tetragonal AlIr$_6$Zr (No. 123), uniaxially strained by -2% along [001] by BLYP => density of states within about 0.2 eV of the Fermi energy 0.805 states/eV per atom
orthorhombic AgZrLaN (No. 63) by AM05 => density of states within about 0.2 eV of the Fermi energy 0.644 states/eV per atom
cubic carbon ditelluride (No. 205) by r2SCAN+rVV10 => calculated bandgap energy 0.00 eV
D022 NbAl3 (I4/mmm), -2% biaxial strain in the (110) plane by HISS => volume 15.1 Å³/atom
monoclinic TaPd$_3$TeSe$_7$ (No. 6), at the lattice parameters of Pt$_3$TaTeSe$_7$ by HSE06+D3(BJ) => density of states within about 0.4 eV of the Fermi energy 0.279 states/eV per atom
orthorhombic Ni$_6$PdPt$_2$Fe$_3$ (No. 25), at 2.5 gigapascals by PBEsol => net magnetic moment μ 1.14 Bohr magnetons per atom
orthorhombic tungsten mononitride (No. 62) by WC => density of states within about 0.4 eV of the Fermi energy 0.406 states/eV per atom
trigonal Ga$_3$Se$_2$S (No. 156), at 3 gigapascals by HSE06+D3(BJ) => calculated lowest direct band-gap energy E$_{dir}$ 2.144 eV